According to r²SCAN+rVV10, a Co atom (in C12H10Co2O6; bonded to 5 C and Co, and to O of the surface) of reacted dicobalt hexacarbonyl tert-butylacetylene (rearranged) on clean m-HfO2(-111) (surface coverage 0.76 nm⁻²) (remark: other products may be lower) has a d_min(Co–C) of 1.75 angstrom, a maximum bond distance r_max(Co–C) of 2.24 angstrom, a r(Co-Co) of 2.44 angstrom, a Co–O bond length to the surface of 1.99 angstrom and a height h above the top non-H atom of the adsorbate-free slab of 2.0 angstrom.